{"formula": "rutile stannic oxide", "case": "As interstitial defect (As_i)", "xc": "HSE06 + a hydrogenic model with r2SCAN's band mass", "remark": "a lower state may be missing; the host's gap may be too narrow; this method missed its lab check", "transition level ε(+/2+) measured from the VBM [eV]": 2.76, "transition level ε(+/2+) measured down from the CBM [eV]": 0.10, "transition level ε(0/+) measured from the VBM [eV]": 2.84, "transition level ε(0/+) measured down from the CBM [eV]": 0.03}
{"formula": "HfZrO4", "sg": "P-1", "case": "C on Zr's site, an ordered alloy", "xc": "r2SCAN with HSE06 band edges", "remark": "a charge may not be stable; the host's gap may be too narrow; the carriers probably lie mostly on the host's atoms", "transition level ε(-/0) measured from the VBM [eV]": 4.32, "transition level ε(-/0) measured down from the CBM [eV]": 1.06}
{"formula": "w-aluminum nitride", "case": "Ag on the Al site (Ag_Al)", "xc": "G₀W₀@r2SCAN + r2SCAN relaxation energies", "remark": "less sure for a partly filled d or f shell; the host's gap may be too narrow; not converged with the cell's size; not checked against measurements", "transition level ε(2-/-) measured from the VBM [eV]": 2.86}
{"formula": "one N atom replacing one O atom in a-InGaZnO4 cooled at a rate of 3 K ps⁻¹", "case": "O site originally coordinated by Ga (1.84 Å) and two In (2.06 and 2.12 Å)", "xc": "DFT-r2SCAN", "remark": "a learned potential made the glass; not checked against measurements, and a related check on crystals missed; one site in one model", "transition level ε(-/+) measured from the VBM [eV]": 0.80}
{"formula": "Zr_W with adjacent adsorbed H in monolayer 2H-WSe2 without substrate", "xc": "rev-vdW-DF2", "remark": "depends on the cell's size; the same atoms are lower as another defect; such values missed their lab check", "transition level ε(0/+) measured from the VBM [eV]": -0.24, "transition level ε(0/+) measured down from the CBM [eV]": 1.84, "ε(+1/0) − E_vac [eV]": -5.56}
{"formula": "Ag on S's site in free-standing monolayer 2H-WS2", "xc": "DFT-HSE06", "remark": "such values missed their lab check", "transition level ε(0/+) measured from the VBM [eV]": 0.94, "transition level ε(0/+) measured down from the CBM [eV]": 1.43, "ε(+1/0) − E_vac [eV]": -5.18, "transition level ε(-/0) measured from the VBM [eV]": 2.01, "transition level ε(-/0) measured down from the CBM [eV]": 0.35, "ε(0/-1) − E_vac [eV]": -4.10}
{"formula": "α-gallium(III) oxide", "sg": "R-3c", "case": "Gd on the Ga site (Gd_Ga)", "xc": "DFT-HSE06", "remark": "a charge may not be stable; the carriers may be the host's own; the host's gap may be too narrow; 4f levels left out", "transition level ε(+/2+) measured from the VBM [eV]": 0.40, "transition level ε(+/2+) measured down from the CBM [eV]": 4.24}
{"formula": "C", "sg": "Fd-3m", "case": "vacancy of C, net spin 0 μB at charge +2 and 1 μB at charge +1", "xc": "DFT-HSE06", "transition level ε(+/2+) measured from the VBM [eV]": 0.27, "transition level ε(+/2+) measured down from the CBM [eV]": 5.03}
{"formula": "Hf adatom on free-standing monolayer 2H-MoS2", "xc": "r2SCAN+rVV10", "remark": "the same atoms are lower as another defect; such values missed their lab check", "transition level ε(-/0) measured from the VBM [eV]": 2.05, "transition level ε(-/0) measured down from the CBM [eV]": -0.28, "ε(0/-1) − E_vac [eV]": -4.11}
{"formula": "rutile germania", "case": "vacancy-N pair (V_O–N_O), lowest-energy structure taken separately for each charge", "xc": "DD-r2SCAN", "remark": "not checked against measurements", "transition level ε(+/2+) measured from the VBM [eV]": 2.00, "pressure dependence of the (+2/+1) level above E_V, d(E_T − E_V)/dP [meV/GPa]": -6, "linear pressure coefficient of E_CBM − ε(+2/+1) [meV/GPa]": 59}
{"formula": "Pt_Mo point defect in suspended monolayer 2H-MoTe2", "xc": "DFT-HSE06", "remark": "such values missed their lab check", "transition level ε(+/2+) measured from the VBM [eV]": -0.22, "transition level ε(+/2+) measured down from the CBM [eV]": 1.79, "ε(+2/+1) − E_vac [eV]": -5.44, "transition level ε(0/+) measured from the VBM [eV]": 0.29, "transition level ε(0/+) measured down from the CBM [eV]": 1.28, "ε(+1/0) − E_vac [eV]": -4.93}
{"formula": "carbon adatom on free-standing monolayer hexagonal BN", "xc": "rev-vdW-DF2", "remark": "such values missed their lab check", "transition level ε(0/+) measured from the VBM [eV]": 0.12, "ε(+1/0) − E_vac [eV]": -5.85, "transition level ε(-/0) measured from the VBM [eV]": 2.52, "ε(0/-1) − E_vac [eV]": -3.45, "transition level ε(2-/-) measured from the VBM [eV]": 4.68, "ε(-1/-2) − E_vac [eV]": -1.29}
{"formula": "cubic magnesia", "sg": "Fm-3m", "case": "Cr on the Mg site (Cr_Mg), lowest-energy structure taken separately for each charge", "xc": "DD-r2SCAN", "remark": "not checked against measurements", "transition level ε(0/+) measured from the VBM [eV]": 5.57, "pressure dependence of the (+1/0) level above E_V, d(E_T − E_V)/dP [meV/GPa]": 25, "linear pressure coefficient of E_CBM − ε(+1/0) [meV/GPa]": 40}
{"formula": "substitutional Mn on the Zr site in freestanding 1T-ZrS2 monolayer", "xc": "rev-vdW-DF2", "remark": "such values missed their lab check", "transition level ε(0/2+) measured from the VBM [eV]": -0.39, "transition level ε(0/2+) measured down from the CBM [eV]": 1.53, "ε(+2/0) − E_vac [eV]": -6.99}
{"formula": "cubic calcium fluoride", "sg": "Fm-3m", "case": "Ge on the Ca site (Ge_Ca)", "xc": "r2SCAN with HSE06 band edges", "remark": "a charge may not be stable; the host's gap may be too narrow", "transition level ε(-/0) measured from the VBM [eV]": 7.99, "transition level ε(-/0) measured down from the CBM [eV]": 1.46, "transition level ε(2-/-) measured from the VBM [eV]": 8.15, "transition level ε(2-/-) measured down from the CBM [eV]": 1.29}
{"formula": "monoclinic Al7GaN8", "sg": "Cm", "case": "As on the Al site (As_Al), ordered alloy, Wyckoff position 2a, coordinated by 4 N at an average distance of 1.90 Å", "xc": "DD-RSH-CAM", "transition level ε(0/2+) measured from the VBM [eV]": 3.79, "transition level ε(0/2+) measured down from the CBM [eV]": 2.20, "transition level ε(2-/0) measured from the VBM [eV]": 5.09, "transition level ε(2-/0) measured down from the CBM [eV]": 0.90}
{"formula": "tetragonal zirconium dioxide", "case": "P on the O site (P_O)", "xc": "r2SCAN with HSE06 band edges", "remark": "the host's gap may be too narrow; this method missed its lab check", "transition level ε(-/+) measured from the VBM [eV]": 3.65, "transition level ε(-/+) measured down from the CBM [eV]": 2.06}
{"formula": "Au adatom on free-standing penta-PdSe2 monolayer", "xc": "r2SCAN+rVV10", "remark": "such values missed their lab check", "transition level ε(0/+) measured from the VBM [eV]": -0.13, "transition level ε(0/+) measured down from the CBM [eV]": 1.74, "ε(+1/0) − E_vac [eV]": -5.74, "transition level ε(-/0) measured from the VBM [eV]": 1.04, "transition level ε(-/0) measured down from the CBM [eV]": 0.57, "ε(0/-1) − E_vac [eV]": -4.58}
{"formula": "c-silicon", "case": "Be substitutional (Be_Si), lowest-energy structure taken separately for each charge", "xc": "DFT-r2SCAN", "transition level ε(2-/-) measured from the VBM [eV]": 0.29, "pressure dependence of the (-1/-2) level above E_V, d(E_T − E_V)/dP [meV/GPa]": -4, "linear pressure coefficient of E_CBM − ε(-1/-2) [meV/GPa]": -13}
{"formula": "anatase (titania)", "case": "vacancy on the Ti sublattice (V_Ti), lowest-energy structure taken separately for each charge", "xc": "DFT-r2SCAN", "remark": "a doubtful state; not checked against measurements", "transition level ε(4-/0) measured from the VBM [eV]": 1.05, "pressure dependence of the (0/-4) level above E_V, d(E_T − E_V)/dP [meV/GPa]": -6, "linear pressure coefficient of E_CBM − ε(0/-4) [meV/GPa]": 3}
{"formula": "β-silicon nitride", "case": "As on the Si site (As_Si), spin magnetic moments of 1 and 0 μB in charge states -4 and -5, respectively", "xc": "DFT-HSE06", "remark": "it has rearranged away from the named sites; one charge is never the lowest (negative U); an unsure charge correction", "transition level ε(5-/4-) measured from the VBM [eV]": 5.37, "transition level ε(5-/4-) measured down from the CBM [eV]": 0.39}
{"formula": "O on an outer site of N in free-standing monolayer WSi2N4", "xc": "r2SCAN+rVV10+SOC", "remark": "one charge is never the lowest in HSE06 (negative U); such values missed their lab check", "transition level ε(0/+) measured from the VBM [eV]": 1.73, "transition level ε(0/+) measured down from the CBM [eV]": 0.49, "ε(+1/0) − E_vac [eV]": -3.48, "transition level ε(-/0) measured from the VBM [eV]": 1.66, "transition level ε(-/0) measured down from the CBM [eV]": 0.57, "ε(0/-1) − E_vac [eV]": -3.56}
{"formula": "4H-silicon carbide", "sg": "P63mc", "case": "Ta on the Si site (Ta_Si), quasi-cubic Si site, spin moment 1 μB in charge state 0 and 2 μB in charge state -1", "xc": "DFT-HSE06", "transition level ε(-/0) measured from the VBM [eV]": 3.12, "transition level ε(-/0) measured down from the CBM [eV]": 0.02}
{"formula": "1T-hafnium disulphide", "case": "Nb on the Hf site (Nb_Hf)", "xc": "G₀W₀@r2SCAN + r2SCAN+rVV10 relaxation energies", "remark": "less sure for a partly filled d or f shell; not converged with the cell's size; not checked against measurements", "transition level ε(0/+) measured from the VBM [eV]": 1.20}
{"formula": "monoclinic hafnia", "case": "B on the Hf site (B_Hf), spin magnetic moments of 2 and 1 μB in charge states +1 and 0, respectively", "xc": "DD-r2SCAN", "remark": "it has rearranged away from the named sites; the same atoms are lower as another defect; the host itself traps this carrier about as well", "transition level ε(0/+) measured from the VBM [eV]": 0.95, "transition level ε(0/+) measured down from the CBM [eV]": 5.63}
{"formula": "Ga on Se's site in free-standing monolayer GaSe", "xc": "rev-vdW-DF2", "remark": "such values missed their lab check", "transition level ε(+/2+) measured from the VBM [eV]": -0.54, "transition level ε(+/2+) measured down from the CBM [eV]": 2.41, "ε(+2/+1) − E_vac [eV]": -6.56, "transition level ε(0/+) measured from the VBM [eV]": 0.28, "transition level ε(0/+) measured down from the CBM [eV]": 1.59, "ε(+1/0) − E_vac [eV]": -5.74}
{"formula": "cuprite (Cu2O)", "case": "erbium dopant on a copper site", "xc": "r2SCAN with HSE06 band edges", "remark": "spin-orbit coupling matters here, and is left out; may be too deep; the carriers probably lie mostly on the host's atoms; only probably shallow; 4f levels left out", "transition level ε(0/+) measured from the VBM [eV]": 1.83, "transition level ε(0/+) measured down from the CBM [eV]": 0.20}
{"formula": "B-tantala", "case": "Ir on the Ta site (Ir_Ta)", "xc": "r2SCAN with HSE06 band edges", "remark": "spin-orbit coupling matters here, and is left out; less sure for a partly filled d or f shell; the host's gap is unsure", "transition level ε(-/0) measured from the VBM [eV]": 2.32, "transition level ε(-/0) measured down from the CBM [eV]": 2.42, "transition level ε(2-/-) measured from the VBM [eV]": 2.77, "transition level ε(2-/-) measured down from the CBM [eV]": 1.98}
{"formula": "tetragonal perovskite PTO", "case": "As interstitial defect (As_i)", "xc": "r2SCAN with HSE06 band edges", "remark": "a lower state may be missing; the host's gap is unsure", "transition level ε(-/3+) measured from the VBM [eV]": 2.08, "transition level ε(-/3+) measured down from the CBM [eV]": 0.98}
{"formula": "zinc-blende InP", "sg": "F-43m", "case": "vacancy of P, net spin 1 μB at charge 0 and 0 μB at charge -1", "xc": "DFT-HSE06", "remark": "one charge is never the lowest (negative U)", "transition level ε(-/0) measured from the VBM [eV]": 0.95, "transition level ε(-/0) measured down from the CBM [eV]": 0.40}
{"formula": "single Ge atom adsorbed on free-standing puckered GeSe monolayer", "xc": "DFT-HSE06", "remark": "the same atoms are lower as another defect; such values missed their lab check", "transition level ε(0/+) measured from the VBM [eV]": 0.48, "transition level ε(0/+) measured down from the CBM [eV]": 1.42, "ε(+1/0) − E_vac [eV]": -4.63, "transition level ε(-/0) measured from the VBM [eV]": 1.67, "transition level ε(-/0) measured down from the CBM [eV]": 0.24, "ε(0/-1) − E_vac [eV]": -3.45}
{"formula": "α-quartz SiO2", "sg": "P3221", "case": "interstitial Ag, net spin 1 μB at charge 0 and 0 μB at charge -1, in a metastable form at charge 0", "xc": "HISS", "remark": "one charge is never the lowest (negative U); this method missed its lab check", "transition level ε(-/0) measured from the VBM [eV]": 4.69, "transition level ε(-/0) measured down from the CBM [eV]": 4.28}